First-principles data

Crystal  Symmetry  Method  Remark  Result
Nb4RhCu  Cmmm  PBEsol  doubtful: two programs disagree under PBEsol  refractive index at 589 nm 3.432
AuCu<sub>3</sub>  No. 25  PBEsol  doubtful: two programs disagree under PBEsol  refractive index at 589 nm 1.657; refractive index at 193 nm 1.249